Calculated properties

With DFT-LDA, we obtain for orthorhombic SnGe$_3$Si$_6$ (space group No. 44) a lowest optical phonon at the zone centre (negative if imaginary) of 58.15 cm⁻¹.